crystal  symmetry  case  theory  remark  result  measured
(100)-oriented Zn$_{2}$Ag$_{2}$Sr surface  P4/nmm  thickness t = 4.5 Å  GGA-PBEsol  -  surface energy 0.8 J/m²  -
Na$_{5}$HF$_{4}$  C2/m  -  r²SCAN  doubtful  hole mass (harmonic mean over directions) 3.243 m_e  -
SnAu$_{3}$La$_{3}$Mg$_{2}$  Amm2  -  HSE  -  density of states within about 0.2 eV of the Fermi level 0.501 states/eV per atom  -
In$_{5}$CuS$_{4}$Se$_{4}$  P$\bar{4}$2m  neutral S-on-Se antisite defect (S$_{\mathrm{Se}}$), cell size N$_{atoms}$ = 28  r2SCANh  -  theoretical widest gap near the Fermi level 1.246 eV; theoretical gap between filled and empty levels 1.246 eV  In5CuS4Se4 (phase not stated): band gap = 1.3 eV (film, spray pyrolysis)